Computed values

| Formula | Symmetry | Functional | Mean distance from the Al site to its 6 nearest neighbours [Å] |
|---|---|---|---|
| Al1 O7 Si2 Y1 | #5 | PBE | 1.958 |